First-principles data

| crystal | system | theory | remark | result |
|---|---|---|---|---|
| initially clean monoclinic ZrO2(-111) with 10.5 HBr per nm² adsorbed | periodic surface cell, 1.33 nm² in area | r²SCAN+rVV10 | a rebuilt layer, which a real surface needn't reach | mean Bader charge (added Br bonded to 1 Zr) -0.65 e |
| Ru at the Co site of the Σ9 (221) symmetric tilt grain boundary about [1-10] in fluorite CoSi2 | solute coverage 0.79 atoms/nm² | LAK + Landauer transport | the same calculation in r2SCAN missed its lab check on pure metals' clean boundaries; may not be converged | specific resistance added to the clean boundary's -0.12 fΩ m²; specific resistance 1.94 fΩ m²; mean electron reflection probability 61.0 %; Landauer conductance per area 0.3148 ×10¹⁵ S/m² |